Calculated properties

When rhombohedral Cd$_5$S$_4$Te in R3m, rhombohedral is calculated with Stillinger-Weber (force field), the mean atomic volume is 26.5 Å³ per atom.